Calculated properties

Calculations on LiNiVF7 (space group C2) (element: Li) with r2SCAN+U yield an energy above hull (E_hull) of the Li-free host framework of 43 meV per atom.

With r2SCAN+U, we obtain for LiCoP3O9 (space group P2_12_12_1, No. 19) (element: Li) an energy above hull (E_hull) of the Li-free host framework of 18 meV per atom.

With DFT (r2SCAN), we obtain for Li2Mn(SO4)F2 (space group P-1, No. 2) (element: Li) an energy above hull (E_hull) of the Li-free host framework of 94 meV per atom.